## strontium silver arsenide (Sr$_2$AgAs) (Fm$\bar{3}$m), at the lattice parameters of Ba$_2$AgAs
hybrid DFT (HSE06) results
computed E$_{gap}$: 0.21 eV

## InGaSb2 (Pmc21)
PET-MAD-S 1.6 (machine-learned potential) results
Voigt–Reuss–Hill shear modulus: 24.02 GPa
Young's modulus E in the Hill approximation: 61.11 GPa
ν$_H$: 0.272
Vickers hardness (empirical model): 3.627 GPa
longitudinal acoustic velocity (polycrystalline average): 3.710 km/s
transverse sound velocity v$_t$ of the polycrystalline aggregate: 2.076 km/s

## W-Ru-Co-Ir compound WRuCoIr (Pmmm)
RPA@PBEsol results
remark: doubtful: it includes the strain energy of another functional's geometry
formation energy from the elements: -0.11 eV per atom

## In$_3$Ga$_2$P$_2$Sb$_3$ (R3m), +0.5% uniaxial strain parallel to [0001]
r²SCAN+D4 results
strain-induced change in total energy: 0.226 meV/atom
σ$_{uniaxial}$ (tensile > 0): 0.503 GPa